DFT results

monoclinic Ca1 Cd1 I2 O2 Pb1 (Cm); MS-B86bl; enthalpy of formation: -1.32 eV per atom